Simulation summary

When Cu3Au-type TiZn3 is calculated with PBEsol+SOC, the DOS within ~0.2 eV of E_F is 0.817 states/eV per atom and the mean magnitude of the group velocity on the Fermi surface is 3.475 10⁵ m/s.